{"formula": "ordered Sn0.625Si0.375", "sg": "P-43m", "xc": "BLYP", "mixing energy relative to Si and Sn in the Fd-3m structure [meV per atom]": 161.7}